Computed values

We ran DD-PBE0 on HSE06 geometries on a tungsten–aluminum defect pair (W$_{\mathrm{Hf}}$–Al$_{\mathrm{Hf}}$) in baddeleyite-type HfO$_{2}$ (charge -1, spin 1, about C1 symmetry, nucleus: Hf with 7 O at 2.03 to 2.27 Å, 3.3 Å from the atom with the most spin) and found that its net spin on the atom (in its Voronoi cell) is 0.003 electrons. We ran hybrid DFT (HSE06) on cadmium replacing silicon (Cd$_{\mathrm{Si}}$) in 4H-SiC (4H polytype, charge +1, spin 3/2, on the hexagonal site of Si, about C3v symmetry, nucleus: Cd with 4 C at 2.17 to 2.18 Å, part of the defect, 2.17 Å from the atom with the most spin) and found that its net spin on the atom (in its Voronoi cell) is 0.227 electrons, its net s spin on the atom (in its PAW sphere) is -0.035 electrons, its net p spin on the atom (in its PAW sphere) is 0.220 electrons, its net d spin on the atom (in its PAW sphere) is 0.087 electrons and its net f spin on the atom (in its PAW sphere) is 0.009 electrons.